Calculations on iridium in an interstitial position in sapphire (Al₂O₃) (charge -2, spin 1/2, about C1 symmetry, nucleus: Al with 4 O at 1.76 to 1.90 Å and 1 Ir at 2.25 Å, 2.25 Å from the atom with the most spin) with HSE (remark: a lower, rearranged state exists; the isotropic part lacks core polarization) yield a principal ²⁷Al hyperfine value (smallest in size) of -4.37 MHz, a principal ²⁷Al hyperfine value (middle in size) of -7.60 MHz and a principal ²⁷Al hyperfine value (largest in size) of -8.32 MHz.
Calculations on antimony substituting for nitrogen in AlN (charge -1, spin 1/2, about Cs symmetry, nucleus: Al with 4 N at 1.86 to 1.93 Å and 1 Al at 2.63 Å, 2.63 Å from the atom with the most spin, mean of 2 alike) with HSE (remark: the isotropic part lacks core polarization) yield a principal ²⁷Al hyperfine value (smallest in size) of 0.23 MHz, a principal ²⁷Al hyperfine value (middle in size) of 0.30 MHz and a principal ²⁷Al hyperfine value (largest in size) of 26.2 MHz.